Computed values

[vdW-DF-C09] (110)-oriented HfSiO₄ surface in No. 141, 9.3 Å thick: calculated minimum direct energy gap = 4.435 eV